Simulation summary

## C (space group Fd-3m, No. 227), S replacing C at the 90° Lomer dislocation, Burgers vector 1/2⟨110⟩, line along ⟨110⟩, glide plane (001), core structure: 5/7 ring, one defect per 10.1 Å of line
dielectric-dependent r2SCAN hybrid on r2SCAN geometries results
remark: the same calculation in r2SCAN missed its lab check in Si; the crystal between the cell's cores is strongly sheared
E_b to the dislocation (E_b > 0 attractive), E_F at midgap, q_core = 0, q_bulk = +1: 5.89 eV

## amorphous Ga-Zn-O with Ga:Zn = 1:2, O atom (of a hydroxyl; neighbours Zn at 1.91 Å (which has 4 O), Zn at 1.96 Å (4 O); H at 0.984 Å; 0.98 Å from the defect) at interstitial H (charge +1; as a hydroxyl; nearest metals Zn at 2.3 Å, Zn at 2.4 Å, Ga at 2.5 Å, Zn at 2.8 Å and Zn at 3.0 Å)
DFT-r2SCAN results
remark: not checked against measurements; a learned potential made the glass; without the cell's charged background, about 0.2 eV higher per unit of positive charge; with the core hole its sign may differ
initial-state chemical shift of the O 1s binding energy from its mean in the defect-free film: -0.12 eV
ΔE_B(O 1s, initial state) with respect to the same site in the defect-free cell: 0.38 eV

## neutral Cl loss channel in DEA to gaseous ScCl₃(PH₃) leaving ScCl₂(PH₃)⁻ as a loosely bound complex
r2SCAN-D4//ωB97X-D3(BJ) results
remark: not checked against measurements; another form is lower in this method
thermochemical threshold E_th(0 K): 4.61 eV

## tetragonal ZrO₂, substitutional cobalt impurity at the zirconium site (Co_{Zr})
DFT-r2SCAN results
remark: a lower state may be missing
N_unpaired (q = -4): 1
N_unpaired (q = -5): 0.0